First-principles data

HSE06 run on CoCu4Al5 (space group C2/m), (100) surface, 20.0 Å film (remark: doubtful: it includes the strain energy of another functional's geometry) finished: surface energy per unit area = 1.6 J/m^2
optB86b-vdW run on (001) NaCl-type PuSb surface, t_film = 15.3 Å (remark: doubtful: it includes the strain energy of another functional's geometry) finished: surface energy per unit area = 0.9 J/m^2
r²SCAN run on (010) Ga2AlB2As5 surface (space group Cm, no. 8), t_film = 7.4 Å finished: ionisation energy = 5.4 eV
N12 run on MoSCl3 (space group P-1, no. 2), As_S defect, substitution level 1/8 (remark: doubtful: it includes the strain energy of another functional's geometry) finished: substitution energy E_sub = 0.1 eV
HISS run on (010) Y6Rh5Pd surface (space group Cmmm, no. 65), t_film = 21.5 Å (remark: doubtful: it includes the strain energy of another functional's geometry) finished: surface energy per unit area = 1.4 J/m^2
SevenNet-l3i5 (machine-learned potential) run on AgAlSiTe4 (space group I-4, no. 82), neutral Al_Si defect, 35-atom supercell, referenced to the pure elements finished: formation energy = -1.0 eV
MACE-MPA-0 (machine-learned potential) run on Cd5HgSe4Te2 (space group P3m1, no. 156), neutral O_i defect, 36-atom supercell, referenced to the pure elements finished: formation energy = -0.3 eV
r2SCAN-L run on V4InC2Sb (space group P-6m2, no. 187), Zr_V defect (site 2 of 2), substitution level 1/16 finished: electronic density of states near the Fermi level (within about 0.4 eV) = 0.753 states/eV per atom
PBEsol run on Ca2MgNi4Sb3 (space group P-4m2), neutral Sb vacancy (5-fold site), 30-atom cell, from the pure elements finished: formation energy = 2.8 eV
TASK run on Hf3TaAl2C2 (space group P3m1, no. 156), neutral C_i defect, 32-site supercell finished: electronic density of states near the Fermi level (within about 0.4 eV) = 0.287 states/eV per atom
HSE06+D3 run on MoSeTe (space group Pnnm, no. 58), 2D form, number of layers: 3 finished: cleaving energy = 0.4 J/m^2
PBEsol run on ordered Ta0.2Nb0.8 (space group I4/m, no. 87) finished: volume per atom = 18 Å³ per atom
HSE06 run on LaCe3Ni4Bi4 (space group P-43m, no. 215) finished: net magnetic moment μ = 0.2 μB per atom
SOGGA run on Fe2PdNi6, film with its surfaces parallel to the (001) planes, thickness ≈ 7 Å, indices referred to the ordered cell finished: net magnetic moment μ = 1.1 μB per atom
PBEsol+SOC run on (110) Mn2CoAl surface (space group P4mm, no. 99), t_film = 4.0 Å (remark: doubtful: it includes the strain energy of another functional's geometry) finished: surface energy per unit area = 2.1 J/m^2
vdW-DF3-opt1 run on (010) YScO4 surface (space group Cm, no. 8), t_film = 5.3 Å (remark: doubtful: it includes the strain energy of another functional's geometry) finished: surface energy per unit area = 1.6 J/m^2